First-principles data

## fluorite calcium fluoride, Ag interstitial, lowest-energy structure on the migration pathway
DFT-PBEsol results
remark: depends on the cell's size; not checked against measurements
elastic dipole P at charge +1, Fermi level at the valence band maximum, with Pij = P δij (positive for expansion of the host): 9.1 eV

## zinc-blende AlAs in F-43m, interstitial Ca, in the lowest form on its migration path
DFT-HSE06 results
remark: not checked against measurements
elastic dipole P at charge +2, Fermi level at the valence band maximum, with Pij = P δij (positive for expansion of the host): 10.7 eV

## zincblende cadmium telluride, Te vacancy, lowest-energy configuration for each charge state
DD-r2SCAN results
remark: not checked against measurements
elastic dipole P at charge +2, Fermi level at the valence band maximum, with Pij = P δij (positive for expansion of the host): 9.6 eV